Simulation summary

At the rev-vdW-DF2 level, the reaction Ru(Me-amd)2(CO)2* + O* → Ru(CH3NC(CH2)NCH3)(Me-amd)(CO)2* + OH* on Ru(10-11) (Me-amd: N,N'-dimethylacetamidinate) (remark: the barrier may be too low, as DFT didn't follow the whole path) shows a TS C···H distance (bond cleavage) of 1.50 Å, a H-O separation at the saddle point for the nascent bond of 1.16 Å, a modulus of the imaginary harmonic frequency of the transition structure on a rigid slab of 988 cm⁻¹, a net charge on the adsorbate at the saddle point (Bader partitioning) of -1.60 e and a zero-point energy correction to the forward activation energy of -0.09 eV.
According to rev-vdW-DF2, the reaction Ir(EtCp)(cod)* → Ir(cyclo[CCH2CH2CHCHCH2CH2CH])(EtCp)* + H* on Ir(111) precovered with 3.7 NH per nm² (1.61 nm² cell, cod: 1,5-cyclooctadiene) (remark: the search may have missed a lower arrangement of the layer) has a TS C···H distance (bond cleavage) of 1.72 Å, a modulus of the imaginary harmonic frequency of the transition structure on a rigid slab of 735 cm⁻¹, a net charge on the adsorbate at the saddle point (Bader partitioning) of 0.03 e and a zero-point energy correction to the forward activation energy of -0.23 eV.